First-principles data

Crystal	System	Theory	Remark	Segregation energy from an interstitial site in bulk TiSi2 (negative if bound) (most stable site) [eV]
N on an interstitial site at the (131) twin boundary in C54-structured TiSi$_2$	one solute atom per 0.73 nm², with a the shortest axis and c the longest	GGA-PBEsol	not checked against measurements	-1.08